DFT results

Hf₂Zr₂CN(100) slab (Cmmm, No. 65), 3.8 Å thick film by DFT (r2SCAN) → mean distance to the closest neighbouring atom 2.224 Å, distance between the top and bottom atomic planes of the slab 2.880 Å, minimum nearest-neighbour distance 2.202 Å
Pd-Al compound Pd₇Al₃ (C2/m, No. 12), (110) face, 7.7 Å thick film by DFT (r2SCAN) → mean distance to the closest neighbouring atom 2.492 Å, distance between the top and bottom atomic planes of the slab 6.723 Å, minimum nearest-neighbour distance 2.423 Å
nickel(II) telluride(100) slab (I4/m, No. 87), 13.6 Å thick film by DFT (r2SCAN) → mean distance to the closest neighbouring atom 2.506 Å, distance between the top and bottom atomic planes of the slab 12.11 Å, minimum nearest-neighbour distance 2.417 Å
Mn₂VS₄ (manganese vanadium sulfide) (C2/m, No. 12), (001) face, 15.6 Å thick film by DFT-PBEsol → mean distance to the closest neighbouring atom 2.244 Å, distance between the top and bottom atomic planes of the slab 14.95 Å, minimum nearest-neighbour distance 2.147 Å
bismuth(III) selenide(100) slab (P2₁/m, No. 11), 7.2 Å thick film by hybrid DFT (HSE06) → mean distance to the closest neighbouring atom 2.756 Å, distance between the top and bottom atomic planes of the slab 6.085 Å, minimum nearest-neighbour distance 2.678 Å
Ta3TiC4 (R-3m), (11-20) surface, 6.2 Å film by DFT (r2SCAN) → mean distance to the closest neighbouring atom 2.096 Å, distance between the top and bottom atomic planes of the slab 4.742 Å, minimum nearest-neighbour distance 2.043 Å
Ru-Ni compound Ru₄Ni (Immm, No. 71), (010) face, 3.7 Å thick film by DFT (r2SCAN) → mean distance to the closest neighbouring atom 2.468 Å, distance between the top and bottom atomic planes of the slab 1.712 Å, minimum nearest-neighbour distance 2.462 Å
FrAuSe (francium gold selenide) (Cmcm, No. 63), (100) face, 7.3 Å thick film by hybrid DFT (HSE06) → mean distance to the closest neighbouring atom 2.837 Å, distance between the top and bottom atomic planes of the slab 3.753 Å, minimum nearest-neighbour distance 2.441 Å
InAl₂BAs₄(11-20) slab (R3m, No. 160), 7.9 Å thick film by DFT (r2SCAN) → mean distance to the closest neighbouring atom 2.311 Å, distance between the top and bottom atomic planes of the slab 6.904 Å, minimum nearest-neighbour distance 2.034 Å
MnP-type nickel monosilicide(001) slab (Pnma, No. 62), 13.8 Å thick film by DFT (r2SCAN) → mean distance to the closest neighbouring atom 2.263 Å, distance between the top and bottom atomic planes of the slab 12.60 Å, minimum nearest-neighbour distance 2.238 Å
CsCl-type VRu(110) slab, 8.4 Å thick film by DFT (r2SCAN) → mean distance to the closest neighbouring atom 2.511 Å, distance between the top and bottom atomic planes of the slab 6.476 Å, minimum nearest-neighbour distance 2.431 Å
Cd₃Zn₂Se₂Te₃(11-20) slab (R3m, No. 160), 4.4 Å thick film by hybrid DFT (HSE06) → mean distance to the closest neighbouring atom 2.565 Å, distance between the top and bottom atomic planes of the slab 3.009 Å, minimum nearest-neighbour distance 2.409 Å